Simulation summary

third transition state in the aqueous cleavage of the Zr-O bond of ZrF3-OSi(OH)3 (a cluster model of a silicate of Zr) by HCl, 3 further explicit waters, etchant at 1 mol/L, its parts already together, a path on which the metal first binds the new group; at this point: Zr-O breaks by ωB97M-V/SMD//B3LYP-D4 → Wiberg bond index of the Zr–O bond to the leaving group 0.14, central Zr atomic charge (IAO) 1.77 e, q$_{IAO}$(leaving O) -0.87 e
fourth intermediate in the aqueous cleavage of the Zr-O bond of Zr(OH)3-OSi(OH)3 (a cluster model of a silicate of Zr) by H2O2 (keeping its O-O bond), 3 further explicit waters, etchant at 1 mol/L, a path on which the metal first binds the new group; at this point: with the bond whole and a new group other than water on the metal by ωB97M-V/SMD//B3LYP-D4 → Wiberg bond index of the Zr–O bond to the leaving group 0.20, central Zr atomic charge (IAO) 1.71 e, q$_{IAO}$(leaving O) -0.88 e
the second transition state in the aqueous cleavage of the Zr-O bond of Zr(OSiH3)2(OH)-OSiH3 (a cluster model of a silicate of Zr) by F⁻, 3 further explicit waters, etchant at 1 mol/L, a path on which the metal first binds the new group; at this point: 2 H transfers by ωB97M-V/SMD//B3LYP-D4 → Wiberg bond index of the Zr–O bond to the leaving group 0.36, central Zr atomic charge (IAO) 1.71 e, q$_{IAO}$(leaving O) -0.95 e
first transition state (TS1) in the aqueous reaction of F⁻ with Zr(OH)$_{2}$F-OZr(OH)$_{3}$ (ZrO$_{2}$ model cluster, Zr-O scission), 3 further explicit waters, etchant at 1 mol/L, a path on which the metal first binds the new group; at this point: Zr-F forms by ωB97M-V/SMD//B3LYP-D4 → Wiberg bond index of the Zr–O bond to the leaving group 0.46, central Zr atomic charge (IAO) 1.82 e, q$_{IAO}$(leaving O) -0.83 e, Zr-F WBO (bond being formed) 0.04